CaMgO₆Ti₂ (space group R3, No. 146) by HSE06 => calculated least direct gap 5.28 eV
MgHfN2 (space group I41/amd) by r2SCAN+rVV10 => formation energy -1.74 eV per atom
Cs2ZrSnTe4 (space group C2/c) by r2SCAN+rVV10 => magnetic moment 0.00 μB per atom
BaI₃Tl (space group Cmcm, No. 63) by r2SCAN+rVV10 => calculated band gap 3.60 eV